Simulation summary

r²SCAN+rVV10 predicts that a surface N atom (bonded to H and Si, and to Zr of the adsorbate; accepting an H bond from N; 0.1 Å above the adsorbate-free surface's top heavy atom) beside the adsorbed product of the step N-Zr(NEtMe)3* + NH3 → N-Zr(NH2)(NEtMe)2* + HNEtMe (earlier: Zr(NEtMe)4 binds at N-H and loses NEtMe as HNEtMe) on β-Si3N4(0001) with 6.0 NH2 and 6.0 NH per nm² (coverage 0.67 per nm²) (remark: the product may have lower forms) has an internuclear distance of the nitrogen-hydrogen bond of 1.01 Å, an internuclear distance of the nitrogen-silicon bond of 1.70 Å, a length of the N-Zr bond to the adsorbed species of 2.15 Å and a H···A contact length of the accepted hydrogen bond (D = N) of 2.24 Å.